Computed values

| Formula | Space group | Case | Method | r2SCAN+U+V max. site moment [μB] |
|---|---|---|---|---|
| Co<sub>2</sub>SiO<sub>4</sub> | Fd-3m | element: Co | r2SCAN+U+V (U and V by linear response) | 2.65 |
| Rb<sub>2</sub>TcOF<sub>4</sub> | Cmcm | element: Tc | r2SCAN+U+V (U and V by linear response) | 1.56 |
| CrF2 | P21/c | element: Cr | r2SCAN+U+V (U and V by linear response) | 3.16 |
| FeOCl | Cm | element: Fe | r2SCAN+U+V (U and V by linear response) | 4.00 |
| CuMn<sub>2</sub>F<sub>6</sub> | P2<sub>1</sub>/c | element: Mn | r2SCAN+U+V (U and V by linear response) | 4.18 |
| VTcF<sub>6</sub> | R-3 | element: V | r2SCAN+U+V (U and V by linear response) | 2.26 |
| Rb<sub>2</sub>TlFeF<sub>6</sub> | Fm-3m | element: Fe | r2SCAN+U+V (U and V by linear response) | 4.07 |
| Na<sub>3</sub>Fe<sub>2</sub>O<sub>6</sub> | C2 | element: Fe | r2SCAN+U+V (U and V by linear response) | 3.43 |
| RbMnBr<sub>3</sub> | P6<sub>3</sub>/mmc | element: Mn | r2SCAN+U+V (U and V by linear response) | 4.60 |
| MnF<sub>3</sub> | P2<sub>1</sub>/c | element: Mn | r2SCAN+U+V (U and V by linear response) | 3.33 |
| K<sub>3</sub>FeBrF<sub>5</sub> | P4/m | element: Fe | r2SCAN+U+V (U and V by linear response) | 3.94 |
| MoCl<sub>2</sub> | C2/m | element: Mo | r2SCAN+U+V (U and V by linear response) | 2.59 |
| Mn<sub>4</sub>NBr<sub>5</sub> | P-3m1 | element: Mn | r2SCAN+U+V (U and V by linear response) | 4.58 |
| CrF<sub>4</sub> | I4<sub>1</sub>md | element: Cr | r2SCAN+U+V (U and V by linear response) | 1.62 |
| K<sub>2</sub>CuMnF<sub>6</sub> | Cmc2<sub>1</sub> | element: Cu | r2SCAN+U+V (U and V by linear response) | 4.17 |
| NiMnF<sub>4</sub> | P2/c | element: Ni | r2SCAN+U+V (U and V by linear response) | 4.26 |